Computed values

Calculations on Sc4HfAl2 intermetallic (space group #166) with PET-OMat-S (machine-learned potential) yield an E_f of -0.21 eV per atom.
Calculations on Sc8P4SeS3 (space group Fmm2) with r2SCAN yield an E_f of -1.96 eV per atom.
Calculations on Ni2CuAuTe8 (nickel copper gold telluride) (space group #12) with MACE-MPA-0 (machine-learned potential) yield an E_f of -0.15 eV per atom.
Calculations on ClH2HgN (space group #51) with SG4 (remark: doubtful: it includes the strain energy of another functional's geometry) yield an E_f of -0.36 eV per atom.
Calculations on La2PdCu (space group Amm2) with vdW-DF2 (remark: doubtful: it includes the strain energy of another functional's geometry) yield an E_f of -0.59 eV per atom.
With rev-vdW-DF2, we obtain for In2GaTeSe2 (space group P3m1) an E_f of -0.41 eV per atom.
Calculations on Cd2Hg3SeTe4 (space group C2) with PBEsol yield an E_f of -0.26 eV per atom.
Calculations on AuCuIn6La6Pt4 (space group #189) with HSE06 yield an E_f of -0.99 eV per atom.